DFT results

| Compound | Symmetry | Case | Functional | Result |
|---|---|---|---|---|
| Cr2AlSi3 | P4mm, No. 99 | - | r²SCAN | bulk modulus 189 GPa |
| Cu(CO)(PF6) | P213 | - | r2SCAN+U+rVV10 | shear modulus 3 GPa; Young's modulus 8 GPa |
| Rb4Au3Cl | Im-3m | carriers: holes | PBEsol, with the gap widened to HSE06's | electronic permittivity with the gap widened to HSE06's 4.8; static permittivity with the gap widened to HSE06's 12.0 |
| Sc2Tc2C3 | C2/m, No. 12 | spin-orbit: if heavy | linear response in r2SCAN | electron-phonon coupling λ 0.48 |